First-principles data

1. HfMo2PtS8 (C2/m): DFT-HSE06 volume 20.2 Å³/atom
2. Pb$_3$MgS$_3$Se (#160): DFT-HSE06 density 6.839 g/cm³, mean distance to the nearest neighbour 2.884 Å, lattice constant a 4.106 Å, lattice constant c 40.95 Å, mean distance from the Mg site to its 6 nearest neighbours 2.731 Å
3. ScTiRe$_4$ (#216): MACE-MPA-0 (machine-learned potential) formation energy -0.21 eV/atom
4. α-MgCl$_2$: rVV10 (remark: without LO-TO splitting) highest zone-center phonon frequency 334 cm-1
5. TiO$_3$ (#167), using the IrO$_3$ cell parameters: DFT-r2SCAN (remark: doubtful) density of states within about 0.4 eV of the Fermi level 0.462 states/eV per atom, largest spin moment on one atom 0.695 μB
6. Zr$_3$Mo$_2$ (#166): r2SCAN+SOC density of states within about 0.2 eV of the Fermi level 0.937 states/eV per atom
7. CaCe$_2$ZrO$_6$ (#148): MACE-MPA-0 (machine-learned potential) shear modulus (Hill average) 45.79 GPa, Young's modulus (Hill average) 117.1 GPa, elastic constant C11 186.0 GPa, elastic constant C12 88.51 GPa, elastic constant C13 41.53 GPa, elastic constant C33 117.6 GPa
8. AgSbF$_6$ (#148): DFT-PBEsol density 4.030 g/cm³, mean distance to the nearest neighbour 1.977 Å, lattice constant a 5.693 Å, lattice constant c 15.13 Å, mean distance from the Ag site to its 6 nearest neighbours 2.417 Å; vs experiment: AgSbF6 (KSbF6 type, cubic, Ia-3): density 4.75 g/cm³ (pycnometry)
9. Mg$_2$ScCu (#139): PET-OMat-S (machine-learned potential) (remark: without LO-TO splitting) highest zone-center phonon frequency 249 cm-1
10. Ag$_2$CdGeS$_4$ (#82), +2.25% equibiaxial strain in (001): DFT-PBEsol lowest optical phonon at the zone centre (negative if imaginary) 27.49 cm⁻¹
11. La$_4$P$_3$Se (#139): DFT-PBEsol elastic constant C33 189.6 GPa, elastic constant C44 30.53 GPa, Poisson's ratio (Hill average) 0.257, longitudinal speed of sound in a polycrystal 5.010 km/s, transverse speed of sound in a polycrystal 2.864 km/s, elastic Debye temperature 316.5 K
12. TaCu$_2$In (#225): DFT-HSE06 elastic constant C44 77.18 GPa, Poisson's ratio (Hill average) 0.344, longitudinal speed of sound in a polycrystal 4.411 km/s, transverse speed of sound in a polycrystal 2.151 km/s, elastic Debye temperature 289.1 K